Simulation summary

Within HSE06, the (100) Fe3C-type Pt₃Si surface (11.0 Å thin film) is found to have a work function Φ of 4.98 eV.
the (110) AuSrBa₄ surface (P2₁/m) (10.6 Å thin film) was studied in HSE06, where its work function Φ equals 2.39 eV.